Computed values

## 4H-SiC [P63mc, No. 186], defect pair of a substitutional magnesium impurity at the silicon site and a substitutional scandium impurity at the silicon site (Mg_Si–Sc_Si), 4H polytype, charge -1, spin 1, on the hexagonal site of Si and the quasi-cubic site of Si, about C1 symmetry, nucleus: Si with 4 C at 1.80 to 1.89 Å, 1.8 Å from the atom with the most spin
HSE results
remark: the ground state is unsure; the isotropic part lacks core polarization
principal ²⁹Si hyperfine value (smallest in size): 14.4 MHz
principal ²⁹Si hyperfine value (middle in size): 14.6 MHz
principal ²⁹Si hyperfine value (largest in size): 15.2 MHz

## α-quartz SiO2 [P3221], S on O's site next to Zr on Si's site, charge -1, spin 1/2, about C1 symmetry, nucleus: Si with 3 O at 1.63 Å and 1 S at 2.02 Å, 3.37 Å from the atom with the most spin
HSE results
remark: the isotropic part lacks core polarization
principal ²⁹Si hyperfine value (smallest in size): 3.04 MHz
principal ²⁹Si hyperfine value (middle in size): 3.70 MHz
principal ²⁹Si hyperfine value (largest in size): -3.92 MHz

## c-Si, defect pair of a substitutional aluminum dopant and a substitutional tellurium dopant (Al_Si–Te_Si), charge 0, spin 1/2, about C3v symmetry, nucleus: Si with 4 Si at 2.35 to 2.36 Å, 5.77 Å from the atom with the most spin, mean of 3 alike
HSE results
remark: the cell is far too small for this state; the isotropic part lacks core polarization
principal ²⁹Si hyperfine value (smallest in size): -21.5 MHz
principal ²⁹Si hyperfine value (middle in size): -21.6 MHz
principal ²⁹Si hyperfine value (largest in size): -22.1 MHz